DFT results

DFT-LDA predicts that TiO$_2$:Mg (rutile, 1 Mg_Ti + 1 V_O in 8 f.u.) (lowest arrangement found, (001) film at -2% biaxial strain, space group Cm, the ideal rutile cell's axes a ≤ b) (remark: not checked against measurements; the cell is polar, so this may be a frozen ferroelectric's response; undoped rutile TiO2 comes out much too soft; includes local shifts around the defects) has an ionic polarization from formal charges of 15.9 μC/cm².
CCSD(T)//ωB97X-D3(BJ) gives the gas-phase dissociative electron attachment e⁻ + SiF(OMe) → SiF + OCH3⁻ (remark: not checked against measurements) a thermochemical threshold energy at 0 K of 3.48 eV.
LAK + Boltzmann transport with a constant mean free path gives LaRuSi in P4/nmm, no. 129 (r2SCAN structure) (remark: not checked against measurements) a transverse orbital magnetoresistance Δρ/ρ (averaged over three axes, with field times mean free path at 100 T nm) of 0.57 %, a transverse orbital magnetoresistance Δρ/ρ (averaged over three axes, with field times mean free path at 1000 T nm) of 24 %, a longitudinal orbital magnetoresistance Δρ/ρ (averaged over three axes, with field times mean free path at 100 T nm) of 0.39 % and a longitudinal orbital magnetoresistance Δρ/ρ (averaged over three axes, with field times mean free path at 1000 T nm) of 12 %.
r2SCAN+rVV10 gives the reaction O-SiH2(NEt2)* + OH → O-SiH(NEt2)* + H2O (hydrogen abstraction by a radical; following O-H* + SiH2(NEt2)2 → O-SiH2(NEt2)* + HNEt2; the grafted Si is bonded to one O of the surface) on hydroxylated α-cristobalite SiO$_2$(101) (single silanols, 4.9 OH/nm²) (1.63 nm² cell) (remark: not checked against measurements) a reaction energy (from the separated reactants to the separated products) of -1.21 eV, a reaction energy (from the separated reactants to the adsorbed products, before desorption) of -1.85 eV and a desorption energy of the gaseous product of 0.64 eV.
rev-vdW-DF2 with spin-orbit coupling gives a stack of α-In2Se3-type Ga2Se3 (fourfold side up), α-In2Se3-type Ga2Se3 (fourfold side down) and α-In2Se3-type Ga2Se3 (fourfold side up) (bottom to top) in AcBbA BcCaB CbAaC stacking (sites lettered from the bottom, anions in capitals) (remark: not checked against measurements) a share of the conduction band minimum on layer 2 from the bottom of 41 % and a share of the conduction band minimum on layer 3 from the bottom of 27 %.
RPBE//r2SCAN+rVV10 gives the etch step (*Si)2SiCl2 + F(g) → (*Si)SiCl2F + *Si• (F• breaking the Si-Si back bond; once the site has reacted with 1 Cl2) on Si(111), with one Cl on each top Si atom (1.15 nm² cell) (remark: not checked against measurements; an adsorbed atom starts beneath the surface; includes the strain of a crowded layer; other bonds change too) a reaction energy (from the separated reactants to the product) of -4.54 eV.
r2SCAN+rVV10 predicts that one He atom in silicon oxycarbide (amorphous, 9 at% C, 0 at% H, model formula Si$_{42}$C$_{10}$O$_{64}$) (at one cell's lowest site, centred 2.94 Å from the nearest atom of the undisturbed glass, closest contact He to O 2.94 Å) (remark: not checked against measurements; the glass is a bond-switching model) has a solution energy (from the free gas, negative if bound) of -0.04 eV and a zero-point correction to the solution energy of 0.02 eV.
PBEsol on rescaled r2SCAN geometries predicts that a freestanding [111]-oriented nanowire, 0.75 nm in diameter, of Al in Fm$\bar{3}$m, no. 225 (19 atoms per repeat) (remark: not checked against measurements) has an excess energy over the bulk crystal (0 K) of 0.679 eV/atom and an excess energy per nominal surface area (0 K) of 1.26 J/m².
ωB97M-V//ωB97X-D3(BJ) predicts that the gas-phase dissociation MoCpMe(CO)3⁺ → MoCpMe(CO)2 + CO⁺ (remark: not checked against measurements) has a dissociation energy at 0 K of 8.47 eV.
binary-encounter-Bethe (BEB) theory on Hartree-Fock orbitals with an ωB97M-V threshold predicts that gaseous Ge(NH2)3 (name: triamidogermanium) (remark: not checked against measurements) has a peak total electron-impact ionization cross section of 11.0 Å² and an electron energy at the peak of the ionization cross section of 74 eV.
r²SCAN gives (111) cleavage through a layer of substitutional Hf on Cu sites in Cu in Fm$\bar{3}$m, no. 225 (4.52 Hf per nm² or 1 per 4 primitive cells of the plane, neutral cell, cut between atomic planes 2.06 Å apart) a traction (at a rigid opening of 0.25 Å) of 17.1 GPa, a traction (at a rigid opening of 0.45 Å) of 20.7 GPa, a traction (at a rigid opening of 0.5 Å) of 20.8 GPa, a traction (at a rigid opening of 0.65 Å) of 20.0 GPa, a traction (at a rigid opening of 0.9 Å) of 17.0 GPa and a traction (at a rigid opening of 1.4 Å) of 10.1 GPa.
PBE0-D3(BJ) on r2SCAN+rVV10 geometries predicts that one H2O molecule in hydrogenated amorphous silicon, with 10% H (modelled as H12Si108) (at one cell's lowest site, centred 2.31 Å from the nearest atom of the undisturbed glass, closest contact H to H 1.94 Å) (remark: not checked against measurements; a learned potential made the glass; for the intact gas, which may also react with the glass) has a solution energy (from the free gas, negative if bound) of -0.27 eV.